First-principles data

Within DFT (r2SCAN), a (100)-oriented Rh2O3(II)-type Fe₂O₃ surface [#60] (10.3 Å thick) is found to have an average DOS within approximately ±0.2 eV of the Fermi level of 0.401 states/eV per atom, a spin polarization near the Fermi level of -71.98 % and a largest atomic spin magnetic moment of 4.049 μ_B. The (100) surface of Fe2NiAs [I-4] (9.1 Å film) was studied in DFT (PBEsol), where its electron work function equals 4.45 eV. Within MS-B86bl, the neutral Pd self-interstitial in BaPt₄Pd₈ [#12] (26 atoms per supercell, pure elements as reference) (remark: doubtful: it includes the strain energy of another functional's geometry) is found to have a ΔEf of 1.46 eV. Sc2CoAs [Amm2] was studied in DFT (r2SCAN), where its average DOS within approximately ±0.4 eV of the Fermi level equals 0.686 states/eV per atom, its Voigt–Reuss–Hill shear modulus equals 58.27 GPa, its aggregate Young's modulus Y (VRH) equals 148.9 GPa, its Voigt-Reuss-Hill Poisson ratio ν_VRH equals 0.277, its isotropic aggregate VP equals 5.938 km/s and its speed of sound (shear waves, polycrystal) equals 3.296 km/s. Si substituting for Cu in 2H-YCuO2 [P63/mmc] (1 in 8) was studied in SOGGA, where its cell spin magnetic moment equals 0.985 μ_B and its largest atomic spin magnetic moment equals 0.108 μ_B. The neutral Si self-interstitial in LaBSiO₅ [#144] (simulation box of 24 atoms) was studied in DD-RSH-CAM, where its theoretical largest Eg near the Fermi energy equals 4.947 eV and its theoretical E_gap (HOMO-LUMO) equals 4.947 eV. Neutral In on the As site (site 2 of 4) in In₂AlPAs₂ [#156] (48 atoms per supercell, pure elements as reference) was studied in r2SCAN+D3(BJ)-ATM (remark: doubtful), where its ΔEf equals 2.99 eV. a (010)-oriented MgBeCd₂Te₄ surface [#8] (8.8 Å thick) was studied in DFT (r2SCAN), where its theoretical energy band gap equals 2.38 eV. CsLiZrF6 [P312] was studied in hybrid DFT (HSE06), where its theoretical largest Eg near the Fermi energy equals 9.091 eV and its theoretical E_gap (HOMO-LUMO) equals 9.091 eV. A neutral vacancy on the Ge sublattice (site 3 of 3) in Si₅Ge₃Sn₂ [#44] (30 atoms per supercell, pure elements as reference) was studied in DFT (LDA) (remark: doubtful: it includes the strain energy of another functional's geometry), where its ΔEf equals 3.22 eV. Within EAM (force field), a (110)-oriented TaMo₂ surface [#123] (6.7 Å thick) is found to have a surface energy γ of 2.15 J/m2. Neutral Nb on the Ta site (site 2 of 3) in Ta₅Nb₇ [#65] (Nb-rich environment, 24 atoms per supercell) was studied in DFT (LDA) (remark: doubtful: it includes the strain energy of another functional's geometry), where its ΔEf equals 0.05 eV. A neutral O interstitial defect in WGeSi [#107] (simulation box of 36 atoms) was studied in DFT (LDA), where its average DOS within approximately ±0.4 eV of the Fermi level equals 0.227 states/eV per atom. Within DFT (LDA), a neutral B interstitial defect in Mg₅LaY₂ [#139] (40 atoms per supercell, pure elements as reference) (remark: doubtful: it includes the strain energy of another functional's geometry) is found to have a ΔEf of 0.19 eV. Ba3Pb5Si4O16 [Pm] was studied in DFT (r2SCAN), where its mean shortest distance from Ba to any other atom equals 2.609 Å and its mean shortest distance from Pb to any other atom equals 2.302 Å. Within DFT (PBEsol), a Ge-on-Al substitution in V₃W₂Al [#123] (1 out of 4) (remark: doubtful: the average over energy may be far from the value at the Fermi level itself, and can even change the other way) is found to have an average DOS within approximately ±0.4 eV of the Fermi level of 0.835 states/eV per atom. An In-on-Hg substitution (4-fold site) in Hg₂TeBr₃ [#14] (12.5% In doping) was studied in r2SCAN+D3(BJ), where its average bond length at the dopant site (4 nearest neighbors) equals 2.622 Å and its ΔV/V (per-atom volumes) equals 3.522 %. a (112̄0)-oriented PtNi₃Cu₂Al₄ surface [#156] (8.0 Å thick) was studied in hybrid DFT (HSE06), where its theoretical energy band gap equals 0.00 eV. Within r2SCAN+SOC, a (001)-oriented ε-Cu₃Sn surface [#59] (9.6 Å thick) is found to have an average DOS within approximately ±0.2 eV of the Fermi level of 0.360 states/eV per atom. Within HSE12, a (101)-oriented SrGaAlSe₄ surface [#125] (4.8 Å thick) is found to have a theoretical lowest direct band-gap energy E_dir of 3.840 eV. Within BEEF-vdW, a (110)-oriented Ta₈Ru surface [#139] (6.9 Å thick) is found to have an average DOS within approximately ±0.2 eV of the Fermi level of 1.145 states/eV per atom. A Bi-on-Co substitution in inverse Heusler Fe₂CoGe (1 out of 8) was studied in PET-OMat-S (machine-learned potential), where its substitution energy E_sub equals 4.79 eV. A neutral Ti vacancy (site 1 of 3) in Zr3Ta2Ti3Si8 [Pm] (32-atom cell, from the pure elements) was studied in MACE-MPA-0 (machine-learned potential), where its ΔEf equals 2.73 eV. Within DFT (PBEsol), MgZnGa2Al2O8 [Imm2] is found to have an average nearest-neighbor distance around Zn (CN = 4) of 1.965 Å.